amorphous SiO<sub>2</sub> surface with 4.1 OH groups per square nanometer, reaction (O)2SiHCl* + H2O → (O)2SiH(OH)* + HCl (co-reactant's ligand exchange; following O-H* + SiHCl3 → O-SiHCl2* + HCl and then O-H* + O-SiHCl2* → (O)2SiHCl* + HCl; the grafted Si is bonded to two O of the surface), lateral cell size 1.45 nm²
functional: transition-state theory on r2SCAN+rVV10
remark: this method missed its lab check on barriers; one patch of a glass that a learned potential made; the saddle may be that of another motion
log10 of the rate constant of crossing the barrier in s⁻¹ (from the adsorbed state, 300 °C): 3.3
log10 of the rate constant of crossing the barrier in s⁻¹ (from the adsorbed state, 400 °C): 4.3

α-AlF3(01-12) at its fivefold site, ligand transfer F* + B(CH3)3 → CH3* + BF(CH3)2, which hands CH3 to a top Al atom (originally bonded to 5 F), 1.92 nm² cell
functional: transition-state theory on r2SCAN+rVV10
remark: this method missed its lab check on barriers; the products lie above the transition state
log10 of the rate constant of crossing the barrier in s⁻¹ (from the adsorbed state, 150 °C): 4.8
log10 of the rate constant of crossing the barrier in s⁻¹ (from the adsorbed state, 250 °C): 6.3
log10 of the rate constant of crossing the barrier in s⁻¹ (from the adsorbed state, 350 °C): 7.3

otherwise clean Ge(001)-2×1, strained by +1.5% in its plane, reaction PH2* → PH* + H* (decomposition of an adsorbed fragment; the group's H moves to a surface Ge atom that is two bonds from its site, and its P atom bonds to a surface Ge atom that is two bonds from its site) at the two atoms of one dimer (Ge-PH2 and Ge-H), 2.64 nm² cell
functional: transition-state theory on r2SCAN+rVV10
remark: this method missed its lab check on barriers; a state with two lone dangling bonds may have a lower, spin-polarized form; a structure isn't fully relaxed; its electronic state is in doubt; the path was followed in a higher electronic state
log10 of the rate constant of crossing the barrier in s⁻¹ (300 °C): 0.7
log10 of the rate constant of crossing the barrier in s⁻¹ (400 °C): 2.5
log10 of the rate constant of crossing the barrier in s⁻¹ (500 °C): 3.8

β-Si3N4(0001) with 6.0 NH2 and 6.0 NH per nm², etch step (*N)2SiF2 + HF(g) + HF(g) → (*N)SiF3 + *NH + HF(g) (HF breaking the Si-N back bond, with a second HF as the proton's relay; once the site has reacted with 1 HF; the site also has a dative bond to *NH2), 1.50 nm² cell
functional: transition-state theory on rev-vdW-DF2//r2SCAN+rVV10
remark: r2SCAN+rVV10 missed its lab check on barriers; a barrierless path may exist; a higher saddle may lie on the way; a lower path may exist; the saddle covers only a later part of the step
log10 of the rate constant of crossing the barrier in s⁻¹ (from the adsorbed state, 25 °C): -8.9
log10 of the rate constant of crossing the barrier in s⁻¹ (from the adsorbed state, 250 °C): 0.3
log10 of the rate constant of crossing the barrier in s⁻¹ (from the adsorbed state, 600 °C): 5.3